baddeleyite-type hafnia, (Si_Hf + C_O) complex, charge +3, spin 1/2, on the O site with 3 Hf at a mean 2.08 Å, about C1 symmetry, nucleus: O with 1 C at 1.38 Å and 2 Hf at 2.12 to 2.19 Å, 1.38 Å from the atom with the most spin; r²SCAN on HSE06 geometries; ¹⁷O quadrupolar coupling constant CQ: -7.54 MHz; net unpaired spin inside the atomic Voronoi polyhedron: 0.080 electrons
α-aluminum oxide (R3̄c), P_Al, charge -3, spin 1/2, about C1 symmetry, nucleus: O with 4 Al at 1.79 to 2.02 Å, 2.78 Å from the atom with the most spin; r²SCAN on HSE06 geometries (remark: this charge is never the stable one); ¹⁷O quadrupolar coupling constant CQ: 2.58 MHz; net unpaired spin inside the atomic Voronoi polyhedron: 0.036 electrons
monoclinic zirconium dioxide (P2₁/c), La_Zr, charge +2, spin 3/2, about C1 symmetry, nucleus: O with 3 Zr at 2.14 to 2.20 Å, 1 La at 2.38 Å and 1 O at 2.39 Å, 2.39 Å from the atom with the most spin; DD-PBE0 on HSE06 geometries (remark: a lower, rearranged state exists; the sign means little, as η is near 1); ¹⁷O quadrupolar coupling constant CQ: -0.43 MHz
sinoite (disilicon dinitride oxide), Al_Si, charge 0, spin 1/2, about C1 symmetry, nucleus: O with 2 Si at 1.61 to 1.64 Å, 2.72 Å from the atom with the most spin; r²SCAN on HSE06 geometries; ¹⁷O quadrupolar coupling constant CQ: -5.07 MHz; net unpaired spin inside the atomic Voronoi polyhedron: 0.030 electrons
alpha-quartz silica (P3₂21), Liᵢ, charge 0, spin 1/2, about C1 symmetry, nucleus: O with 2 Si at 1.61 to 1.75 Å and 1 Li at 1.86 Å, 1.75 Å from the atom with the most spin; r²SCAN on HSE06 geometries (remark: this charge is never the stable one; its structure isn't quite that of the measured centre); ¹⁷O quadrupolar coupling constant CQ: -5.01 MHz; net unpaired spin inside the atomic Voronoi polyhedron: 0.007 electrons
IGZO (P2/m), (Oᵢ + Mg_Zn) complex, Ga and Zn ordered in rows, charge +1, spin 1/2, about Cs symmetry, nucleus: O with 1 O at 1.33 Å, 1 Mg at 2.12 Å and 1 In at 2.23 Å, part of the defect and with the most spin, mean of 2 alike; r²SCAN on HSE06 geometries (remark: the sign means little, as η is near 1); ¹⁷O quadrupolar coupling constant CQ: 13.6 MHz
beta-Ga2O3 (C2/m), vacancy of Ga next to a vacancy of O, charge 0, spin 1/2, on the Ga site with 4 O at a mean 1.84 Å and the O site with 3 Ga at a mean 1.91 Å, about Cs symmetry, nucleus: O with 2 Ga at 1.96 to 1.98 Å, with the most spin; r²SCAN on HSE06 geometries; ¹⁷O quadrupolar coupling constant CQ: -13.7 MHz; net unpaired spin inside the atomic Voronoi polyhedron: 0.886 electrons
rutile (titanium dioxide), Al_Ti, charge 0, spin 1/2, about C1 symmetry, nucleus: O with 2 Ti at 1.89 to 1.98 Å and 1 Al at 1.94 Å, 2.69 Å from the atom with the most spin; r²SCAN on HSE06 geometries; ¹⁷O quadrupolar coupling constant CQ: -1.71 MHz; net unpaired spin inside the atomic Voronoi polyhedron: 0.034 electrons
zinc oxide, N_O, charge +1, spin 1, about C1 symmetry, nucleus: O with 4 Zn at 1.95 to 1.99 Å, 3.17 Å from the atom with the most spin; r²SCAN on HSE06 geometries (remark: this charge is never the stable one); ¹⁷O quadrupolar coupling constant CQ: -0.80 MHz; net unpaired spin inside the atomic Voronoi polyhedron: 0.043 electrons